{"formula": "SiSSe", "sg": "Cmmm", "case": "tin incorporated on the silicon sublattice, 1 in 8", "xc": "DSH", "calculated maximum bandgap in the neighbourhood of the Fermi energy [eV]": 3.506, "calculated HOMO-LUMO gap [eV]": 3.506}
{"formula": "Mg2Y3In", "sg": "P4/mmm", "case": "(110) surface, 5.3 Å film", "xc": "PBEsol", "work function Φ [eV]": 3.66}
{"formula": "HfNb₂Mo₃N₆ (hafnium niobium molybdenum nitride)", "sg": "P312", "case": "tantalum incorporated on the niobium sublattice (site 2 of 2), 1 in 6", "xc": "PBEsol", "average DOS within approximately ±0.4 eV of the Fermi level [states/eV per atom]": 0.372}
{"formula": "TiTaB₃ (titanium tantalum boride)", "sg": "Cmcm", "case": "(001) facet, 9.2 Å film", "xc": "HSE06", "remark": "doubtful: it includes the strain energy of another functional's geometry", "surface energy [J/m2]": 4.00}
{"formula": "KCdBiCl₆ (potassium cadmium bismuth chloride)", "sg": "P312", "case": "(112̄0) facet, 10.4 Å film", "xc": "PBEsol", "surface energy [J/m2]": 0.21}
{"formula": "SrMgPdSi₂ (strontium magnesium palladium silicide)", "sg": "I4̄m2", "case": "(100) facet, 8.5 Å film", "xc": "PBEsol", "calculated electronic band gap [eV]": 0.00}
{"formula": "Hf₂TiMoN₂ (hafnium titanium molybdenum nitride)", "sg": "Amm2", "xc": "optB88-vdW", "average DOS within approximately ±0.2 eV of the Fermi level [states/eV per atom]": 0.540}
{"formula": "RhTe₆Cl₃", "sg": "R3̄c", "case": "bromine incorporated on the chlorine sublattice, 1 in 12", "xc": "DD-RSH-CAM", "calculated maximum bandgap in the neighbourhood of the Fermi energy [eV]": 1.839, "calculated HOMO-LUMO gap [eV]": 1.839}
{"formula": "SrMgAuAg", "sg": "R3m", "xc": "PET-OMAD-S (machine-learned potential)", "lowest zone-center optical phonon frequency (negative if imaginary) [cm^-1]": 76.79}
{"formula": "CoAuSn2", "sg": "P-3m1", "case": "Ni substituting for Co, 1 in 9", "xc": "PBEsol", "ΔE_sub [eV]": -0.42}
{"formula": "KLaO₂ (potassium lanthanum oxide)", "sg": "P6₃/mmc", "case": "neutral potassium vacancy, 32-atom cell", "xc": "DSH", "calculated HOMO-LUMO gap [eV]": 0.000, "total magnetic moment per cell [Bohr magnetons]": 1, "maximum local spin moment [Bohr magnetons]": 0.101}
{"formula": "CuAl₅ intermetallic", "sg": "P4/mmm", "xc": "HSE06", "calculated electronic band gap [eV]": 0.00}
{"formula": "Li₂MgIn intermetallic", "sg": "Fm3̄m", "xc": "LDA", "average DOS within approximately ±0.4 eV of the Fermi level [states/eV per atom]": 0.281}
{"formula": "VNi₃ intermetallic", "sg": "Pmmn", "xc": "LDA (VWN)", "calculated electronic band gap [eV]": 0.00}
{"formula": "La₃NiIn₃Ge₂ (lanthanum nickel indium germanide)", "sg": "P6̄2m", "case": "(101̄0) facet, 19.4 Å film", "xc": "optPBE-vdW", "remark": "doubtful: it includes the strain energy of another functional's geometry", "surface energy [J/m2]": 0.88}
{"formula": "MgSn4Te5", "sg": "C2/m", "case": "neutral Te vacancy (site 2 of 3), 30-atom cell, from the pure elements", "xc": "LDA", "energy of formation [eV]": 2.12}